PdSn$_4$ in Ccce, no. 68 by SCAN -> density of electronic states g(E) within roughly 0.4 eV on either side of the Fermi level 0.364 states/eV per atom
C15 CaAl2 in Fd-3m, Cd substituting for Al, 1 in 32 by AM05 -> density of electronic states g(E) within roughly 0.4 eV on either side of the Fermi level 0.512 states/eV per atom
LaRuSi in P4/nmm, Ge substituting for Si, 1 in 8 by GGA-PBE -> density of electronic states g(E) within roughly 0.4 eV on either side of the Fermi level 0.701 states/eV per atom
HfWTi$_2$O$_8$ in Cmm2, no. 35, neutral O vacancy (V$_\text{O}$) (site 3 of 4), periodic cell with 24 atoms by GGA-PBEsol -> density of electronic states g(E) within roughly 0.4 eV on either side of the Fermi level 0.336 states/eV per atom, total spin magnetic moment of the cell 0.001 μ_B, largest local magnetic moment (spin contribution) 0.000 μ_B
W3MoB8 in P3m1, neutral B vacancy (site 8 of 8), 48-atom cell by GGA-PBEsol -> density of electronic states g(E) within roughly 0.4 eV on either side of the Fermi level 0.281 states/eV per atom
Si$_4$Ge$_3$C in P$\bar{4}$2m, no. 111, at a (001) biaxial strain of -3% by GGA-PBEsol -> density of electronic states g(E) within roughly 0.4 eV on either side of the Fermi level 0.132 states/eV per atom
AuCuSn$_2$ in P3m1, no. 156 by r²SCAN -> density of electronic states g(E) within roughly 0.4 eV on either side of the Fermi level 0.312 states/eV per atom
rock-salt hafnium(III) nitride in Fm$\bar{3}$m, no. 225, neutral Hf vacancy (V$_\text{Hf}$), periodic cell with 32 atoms by GGA-PBEsol -> density of electronic states g(E) within roughly 0.4 eV on either side of the Fermi level 0.281 states/eV per atom